DFT results

PBEsol gives F3 Mg1 Rb1 (space group #221) (in the unit cell of KMgF3) a Hill shear modulus of 54.21 GPa, a Hill Young's modulus E_H of 136.0 GPa, an elastic stiffness constant C11 of 163.6 GPa, an elastic stiffness constant C12 of 56.63 GPa and an elastic stiffness constant C44 of 54.70 GPa.